1. Al₃Ru₂ in I4/mmm, Ar bound to the Ru vacancy: r2SCAN+rVV10 on rescaled r2SCAN geometries (remark: not checked against measurements; the small cell strains the interstitial, raising its energy) log10 of the vacancies per host atom needed to trap half of the Ar (100 °C) -69.1, log10 of the vacancies per host atom needed to trap half of the Ar (400 °C) -38.8, log10 of the vacancies per host atom needed to trap half of the Ar (800 °C) -24.7
2. AlCTi₂ in P6₃/mmc, Ar bound to the C vacancy: RPBE on rescaled r2SCAN geometries (remark: not checked against measurements) log10 of the vacancies per host atom needed to trap half of the Ar (100 °C) -1.6, log10 of the vacancies per host atom needed to trap half of the Ar (400 °C) -1.0, log10 of the vacancies per host atom needed to trap half of the Ar (800 °C) -0.7
3. Ni3Si in Pm-3m, Ar trapped at a vacancy of Si: r2SCAN meta-GGA (remark: not checked against measurements; the lowest interstitial has a host atom off its site, which may take a high barrier to reach; in the undisturbed crystal it would dissolve less, bind to vacancies more strongly and perhaps move faster; the small cell strains the interstitial, raising its energy) log10 of the vacancies per host atom needed to trap half of the Ar (100 °C) -87.9, log10 of the vacancies per host atom needed to trap half of the Ar (400 °C) -48.3, log10 of the vacancies per host atom needed to trap half of the Ar (800 °C) -29.9
4. AlIr in Pm3̄m, Ar bound to the Al vacancy: r2SCAN meta-GGA (remark: not checked against measurements; the real crystal is probably full of vacancies, unlike this ideal one; the small cell strains the interstitial, raising its energy) log10 of the vacancies per host atom needed to trap half of the Ar (100 °C) -101.0, log10 of the vacancies per host atom needed to trap half of the Ar (400 °C) -55.7, log10 of the vacancies per host atom needed to trap half of the Ar (800 °C) -34.8